Relaxed structures from a DFT study of an O vacancy near the interface of HfSiO4 on Si(001)

They can include metastable forms and reference structures, such as a clean host or a free molecule. Learned potentials proposed many of the starting structures, and made any amorphous part.

A reaction's end (H6Hf19O87Si123), relaxed in HSE06:
235
Lattice="10.8885 0 0 0 10.8885 0 -1.2979 0.0441 32.6726" pbc="T T T"
O 1.201 3.947 0.102
O 3.598 6.824 0.094
O 9.256 1.435 0.167
Si 0.251 5.234 0.48
Si 4.827 5.779 0.45
Si 5.628 10.256 0.47
Si 8.113 2.507 0.642
Si 10.355 0.353 0.714
Si 2.554 7.931 0.739
Si 7.431 8.667 0.655
Si 2.28 2.896 0.772
Si 9.328 4.193 1.747
Si 6.486 1.251 1.779
Si 6.452 6.883 1.809
Si 3.847 4.163 1.922
Si 3.844 9.537 1.871
Si 9.189 9.585 1.91
Si 1.044 1.424 2.067
Si 1.105 6.74 2.077
Si 7.892 5.502 3.102
Si 2.472 0.009 3.246
Si 5.196 2.698 3.164
Si 10.56 8.186 3.241
Si 7.855 0.043 3.298
Si 10.581 2.861 3.304
Si 5.128 8.161 3.293
Si 2.508 5.443 3.4
Si 6.567 4.101 4.509
Si 3.811 1.399 4.59
Si 9.225 1.443 4.615
Si 9.193 6.83 4.581
Si 1.084 9.54 4.582
Si 6.5 9.546 4.634
Si 1.081 4.118 4.699
Si 3.825 6.843 4.709
Si 10.616 0.051 5.924
Si 5.222 5.444 5.949
Si 5.147 0.038 5.974
Si 2.447 2.726 5.992
Si 7.88 2.787 5.965
Si 10.579 5.506 5.977
Si 2.428 8.215 5.994
Si 7.866 8.183 5.976
Si 1.075 1.373 7.345
Si 6.521 1.41 7.308
Si 3.826 4.113 7.305
Si 9.239 4.13 7.347
Si 1.06 6.86 7.33
Si 9.254 9.572 7.284
Si 6.531 6.814 7.355
Si 3.787 9.575 7.355
Si 7.887 0.033 8.642
Si 2.45 5.488 8.642
Si 2.429 0.034 8.726
Si -0.285 2.754 8.694
Si 5.176 2.769 8.671
Si 7.891 5.475 8.73
Si -0.284 8.232 8.671
Si 5.152 8.191 8.696
Si 3.824 1.422 10.027
Si 9.215 1.383 10.035
Si 1.108 4.138 10.015
Si 9.263 6.875 10.036
Si 6.543 9.565 10.026
Si 6.511 4.106 10.078
Si 3.777 6.829 10.055
Si 1.058 9.556 10.077
Si -0.326 0.033 11.408
Si 5.189 0.061 11.368
Si 7.854 2.713 11.426
Si 2.495 2.807 11.372
Si -0.25 5.513 11.36
Si 5.145 5.481 11.426
Si 2.419 8.185 11.43
Si 7.897 8.209 11.404
Si 1.096 1.442 12.636
Si 9.257 4.138 12.652
Si 3.836 9.586 12.695
Si 6.483 1.367 12.847
Si 3.82 4.125 12.838
Si 1.064 6.826 12.82
Si 6.535 6.841 12.752
Si 9.208 9.567 12.816
Si 2.441 0.084 13.965
Si -0.213 2.837 13.957
Si 7.882 5.405 14.052
Si 5.205 8.269 14.078
Si 5.15 2.747 14.25
Si 2.458 5.495 14.198
Si -0.342 8.173 14.166
Si 7.824 10.879 14.229
Si 9.305 1.498 15.261
Si 1.136 9.618 15.332
Si 3.9 6.906 15.449
Si 3.652 1.381 15.51
Si 1.026 4.146 15.496
Si 9.14 6.76 15.48
Si 6.606 4.085 15.569
Si 6.48 9.483 15.695
Si -0.119 0.267 16.551
Si 5.618 5.899 16.677
Si 2.68 8.483 16.692
Si 8.35 2.974 16.8
Si 4.791 10.719 16.846
Si 2.013 2.497 16.866
Si -0.445 5.359 16.882
Si 7.336 7.537 16.869
H -0.602 8.036 17.137
O 0.898 1.329 17.338
O 9.34 4.177 17.302
H 10.111 8.592 17.614
O 3.687 9.597 17.561
H 9.968 10.467 17.587
O 1.793 7.758 17.822
O 5.331 0.741 18.115
O 8.172 2.018 18.086
H 5.196 5.539 18.051
O 2.375 3.003 18.364
O 7.667 7.558 18.489
Hf 0.478 6.961 19.02
O 3.186 0.709 19.641
Si 4.809 1.049 19.602
O -0.334 0.414 19.81
O 4.002 7.706 19.794
O 10.023 8.456 19.797
Hf 8.835 1.677 19.921
O 9.743 5.802 19.935
Hf 1.534 2.109 19.962
O 1.398 9.343 20.035
Hf 3.324 9.512 20.047
O -0.139 3.222 20.142
O 1.849 6.166 20.123
O 5.116 2.5 20.204
O 4.301 5.072 20.222
O 7.489 0.368 20.3
Hf 8.271 7.285 20.352
Si -0.117 9.796 20.42
O 8.301 3.562 20.483
O 5.201 10.593 20.52
Si 3.405 6.391 20.553
Si 9.68 4.337 20.709
Si 4.239 3.655 20.988
O 2.71 3.183 21.082
O 7.617 8.98 21.282
Si 6.639 10.35 21.45
O 7.075 6.209 21.645
O 1.397 0.975 21.901
O -0.421 9.816 22.003
O 9.338 1.571 22.09
O 3.511 6.753 22.11
O 3.154 9.785 22.1
O 9.945 4.73 22.268
O 9.29 7.351 22.342
O 4.901 3.905 22.485
O 5.715 9.194 22.572
O 6.926 0.521 22.678
Si 2.657 0.337 22.751
O 3.839 1.37 22.931
Si 8.04 1.622 23.116
Si 9.665 6.027 23.205
Hf 7.339 7.963 23.178
Hf -0.175 0.332 23.278
O 7.361 3.068 23.347
Hf 6.591 4.991 23.297
Hf 4.126 8.148 23.347
O 5.7 6.901 23.842
O 8.255 5.892 24.045
O 2.09 7.967 24.046
O 1.839 10.916 24.123
Hf 4.575 2.701 24.206
O 0.049 6.163 24.164
O 8.923 0.954 24.343
O 7.842 9.097 24.646
Si 1.332 6.798 24.89
O -0.239 9.976 24.932
O 5.664 1.315 25.017
O 5.652 4.366 25.153
O 2.436 5.649 25.214
O 3.96 9.207 25.178
O 3.017 3.115 25.335
Hf 1.735 9.414 25.733
Hf 8.863 10.282 25.787
Si 2.53 4.381 26.218
O 0.947 7.657 26.202
Si 5.911 1.09 26.573
Si 4.509 9.277 26.705
O 7.438 0.642 26.903
O 1.08 4.265 26.945
O -1.071 1.152 26.955
O 5.633 8.173 27.077
O 5.04 10.742 27.078
Hf 5.722 4.418 27.214
O 1.178 10.621 27.205
O 5.66 2.491 27.302
O 3.602 4.604 27.442
O 8.981 9.15 27.407
O 3.143 9.107 27.533
O 7.632 4.721 27.738
Si 0.195 0.764 27.825
O 1.12 2 28.402
O 5.181 6.14 28.645
Si 5.786 7.649 28.629
Hf 8.397 1.082 28.668
Hf 0.597 4.086 28.787
O 9.568 3.201 28.873
Si 8.471 8.878 28.906
Si 8.65 4.59 28.986
O 7.37 7.679 28.998
O 3.523 0.832 29.08
O -0.919 5.596 29.072
O -0.6 0.294 29.19
O 7.84 10.255 29.459
Si 2.295 1.683 29.585
O 5.263 3.809 29.55
O 4.891 8.557 29.596
Hf 3.682 5.032 29.716
O 1.617 5.704 29.651
Hf 3.342 9.775 29.701
O 7.179 2.068 29.781
O -1.093 8.496 29.831
O 2.402 3.296 29.886
O 1.605 8.78 29.942
O 7.731 4.539 30.327
Si 6.559 3.389 30.433
Hf 0.176 7.009 30.416
O 1.562 0.665 30.618
Hf 0.177 10.096 30.757
O 3.964 5.383 31.602
O 3.849 10.261 31.59
O -0.942 6.097 31.742
O 6.13 3.184 31.966
H 6.562 8.314 31.959
O 0.409 8.421 32.069
O -1.043 10.785 32.075
H 1.676 2.242 32.344

A reaction's end (H6Hf19O87Si123), relaxed in HSE06:
235
Lattice="10.8885 0 0 0 10.8885 0 -1.2979 0.0441 32.6726" pbc="T T T"
O 1.221 3.935 0.105
O 3.619 6.818 0.11
O 9.272 1.425 0.169
Si 4.844 5.768 0.448
Si 0.266 5.219 0.48
Si 5.638 10.24 0.453
Si 8.128 2.496 0.645
Si 7.448 8.653 0.647
Si 10.37 0.341 0.718
Si 2.564 7.923 0.733
Si 2.299 2.882 0.772
Si 6.504 1.23 1.775
Si 9.35 4.175 1.753
Si 6.475 6.867 1.807
Si 3.869 4.147 1.92
Si 3.862 9.523 1.867
Si 9.206 9.567 1.908
Si 1.065 1.408 2.068
Si 1.124 6.725 2.076
Si 7.915 5.487 3.105
Si 5.22 2.681 3.163
Si 10.581 8.17 3.241
Si 2.496 10.881 3.248
Si 7.875 0.025 3.296
Si 10.604 2.843 3.309
Si 5.149 8.146 3.29
Si 2.531 5.427 3.397
Si 6.593 4.08 4.51
Si 3.839 1.38 4.592
Si 9.251 1.419 4.616
Si 9.222 6.811 4.585
Si 1.111 9.519 4.584
Si 6.526 9.525 4.633
Si 1.111 4.098 4.699
Si 3.852 6.822 4.709
Si 10.645 0.028 5.928
Si 5.178 0.019 5.974
Si 2.477 2.706 5.994
Si 7.909 2.765 5.967
Si 5.25 5.423 5.951
Si 10.611 5.484 5.979
Si 2.457 8.192 5.999
Si 7.894 8.165 5.978
Si 1.109 1.348 7.346
Si 6.554 1.386 7.315
Si 3.859 4.088 7.31
Si 9.275 4.104 7.347
Si 1.094 6.83 7.337
Si 9.286 9.547 7.292
Si 6.565 6.791 7.357
Si 3.824 9.552 7.355
Si 7.923 0.011 8.653
Si -0.248 2.728 8.697
Si 5.21 2.744 8.678
Si 7.929 5.449 8.728
Si 2.489 5.461 8.655
Si -0.255 8.198 8.676
Si 5.191 8.169 8.699
Si 2.467 10.898 8.725
Si 3.862 1.392 10.035
Si 9.258 1.358 10.046
Si 1.147 4.103 10.024
Si 9.297 6.838 10.049
Si 6.585 9.536 10.039
Si 6.552 4.084 10.077
Si 3.824 6.806 10.062
Si 1.103 9.518 10.068
Si 5.226 0.028 11.378
Si 7.894 2.697 11.43
Si 2.533 2.772 11.386
Si -0.208 5.477 11.371
Si 5.205 5.467 11.432
Si 2.462 8.157 11.435
Si 7.934 8.174 11.422
Si -0.275 10.875 11.397
Si 1.147 1.373 12.637
Si 9.29 4.119 12.673
Si 3.873 9.553 12.713
Si 6.53 1.341 12.84
Si 3.875 4.11 12.823
Si 1.111 6.793 12.826
Si 6.574 6.823 12.798
Si 9.279 9.518 12.815
Si -0.195 2.75 13.928
Si 2.485 0.031 14.004
Si 7.962 5.42 14.104
Si 5.221 8.249 14.127
Si 5.199 2.738 14.228
Si 2.522 5.474 14.196
Si -0.262 8.143 14.196
Si 7.889 10.838 14.192
Si 9.355 1.413 15.274
Si 1.123 4.017 15.404
Si 1.204 9.55 15.404
Si 3.722 1.371 15.494
Si 3.921 6.872 15.529
Si 6.653 4.063 15.556
Si 9.224 6.804 15.573
Si 6.567 9.487 15.676
Si -0.084 0.177 16.591
Si -0.43 5.174 16.676
Si 5.681 5.865 16.693
Si 8.35 2.888 16.772
Si 2.807 8.529 16.803
Si 4.95 10.797 16.825
Si 2.062 2.423 16.87
Si 7.365 7.546 16.891
O 9.391 4.076 17.244
O 0.942 1.263 17.339
H -0.063 7.705 17.417
O 3.902 9.65 17.512
H 10.033 10.34 17.622
H 0.399 5.559 17.894
O 5.357 0.836 18.117
O 8.154 1.989 18.084
H 5.29 5.516 18.081
O 2.2 8.168 18.27
O 2.378 2.989 18.35
O 7.578 7.586 18.512
Hf 0.488 7.365 19.187
O 3.128 0.665 19.602
Si 4.755 1.029 19.6
O -0.367 0.517 19.835
O 9.829 8.643 19.808
O 9.795 5.962 19.886
Hf 3.192 9.425 19.854
Hf 8.784 1.771 19.956
Hf 1.495 2.132 19.963
O -0.125 3.318 20.097
O 1.886 6.326 20.139
O 4.148 7.765 20.142
O 5.048 2.482 20.214
O 4.272 5.082 20.235
O 1.204 9.261 20.188
O 7.452 0.446 20.335
O 8.322 3.711 20.379
Hf 8.197 7.335 20.366
Si -0.271 9.913 20.497
O 5.158 10.567 20.475
Si 9.714 4.468 20.631
Si 3.409 6.397 20.68
Si 4.2 3.658 20.99
O 2.666 3.198 21.085
O 7.534 9.022 21.279
Si 6.568 10.395 21.454
O 7.019 6.253 21.647
O 1.354 0.985 21.872
O 3.088 9.772 22.014
O 9.292 1.687 22.105
O -0.604 9.94 22.066
O 9.94 4.822 22.203
O 3.451 6.586 22.271
O 9.238 7.41 22.338
O 4.867 3.904 22.481
O 5.669 9.266 22.611
Si 2.624 0.312 22.691
O 6.883 0.569 22.684
O 3.8 1.354 22.912
Si 7.986 1.679 23.125
Si 9.619 6.076 23.184
Hf 7.274 8.027 23.187
Hf -0.208 0.434 23.319
O 7.301 3.12 23.343
Hf 6.525 5.049 23.304
Hf 4.049 8.181 23.28
O 5.66 6.956 23.84
O 8.217 5.909 24.024
O 2.022 8.006 24.02
O 1.814 10.918 24.081
Hf 4.535 2.699 24.178
O -0.006 6.198 24.16
O 8.878 1.016 24.353
O 7.808 9.131 24.667
Si 1.285 6.829 24.875
O -0.269 10.052 24.944
O 5.648 1.346 25.013
O 5.604 4.389 25.153
O 2.383 5.681 25.219
O 3.92 9.185 25.15
O 2.982 3.142 25.311
Hf 1.704 9.44 25.711
Hf 8.825 10.324 25.791
Si 2.5 4.403 26.205
O 0.905 7.695 26.186
Si 5.879 1.107 26.568
Si 4.485 9.268 26.672
O 7.408 0.674 26.916
O 1.054 4.268 26.943
O 9.796 1.174 26.966
O 5.021 10.734 27.036
O 5.608 8.166 27.056
Hf 5.693 4.424 27.196
O 1.168 10.641 27.201
O 5.606 2.498 27.307
O 3.573 4.617 27.434
O 8.962 9.19 27.411
O 3.126 9.117 27.517
O 7.609 4.713 27.731
Si 0.177 0.773 27.826
O 1.103 2.007 28.406
O 5.169 6.138 28.636
Si 5.77 7.65 28.609
Hf 8.379 1.09 28.677
Hf 0.578 4.088 28.784
O 9.548 3.206 28.881
Si 8.453 8.893 28.904
Si 8.627 4.593 28.979
O 7.354 7.69 28.977
O 3.515 0.838 29.066
O -0.941 5.601 29.065
O -0.613 0.298 29.193
O 7.823 10.263 29.475
Si 2.288 1.687 29.577
O 5.238 3.808 29.569
O 4.876 8.557 29.579
Hf 3.668 5.035 29.708
O 1.597 5.705 29.652
Hf 3.331 9.777 29.677
O 7.161 2.076 29.789
O -1.112 8.498 29.828
O 2.39 3.299 29.884
O 1.595 8.778 29.926
O 7.71 4.552 30.323
Si 6.543 3.399 30.439
Hf 0.154 7.004 30.404
O 1.562 0.658 30.607
Hf 0.176 10.09 30.744
O 3.965 5.381 31.596
O 3.851 10.253 31.578
O -0.943 6.082 31.744
O 6.139 3.187 31.98
H 6.584 8.294 31.955
O 0.418 8.406 32.061
O -1.027 10.77 32.083
H 1.693 2.225 32.344
